DFT results

1. Cl3 Cu2 I1 Zn1 (No. 8): GFN1-xTB (tight binding) E_mix (ref. Cu2ZnI4 and Cu2ZnCl4, both P-42m) -19.34 meV atom⁻¹